(100)-oriented TaMo surface (P4/nmm), 9.6 Å thick layer / DFT-LDA (remark: doubtful: it includes the strain energy of another functional's geometry) / specific surface energy: 3.90 J/m²
AgAlSiSe₄ (I-4) / HSE / atomic volume: 24.9 Å³ per atom
D022 VAl₃, Bi atom occupying an Al lattice site (site 1 of 2), 1 in 27 / DFT-LDA (remark: doubtful: the average over energy may be far from the value at the Fermi level itself, and can even change the other way) / electronic density of states near the Fermi level (within about 0.4 eV): 0.479 states/eV per atom
HfNi2Si2 (I4/mmm), Mg substituting for Hf, 1 in 5 / SG4 / electronic density of states near the Fermi level (within about 0.4 eV): 0.541 states/eV per atom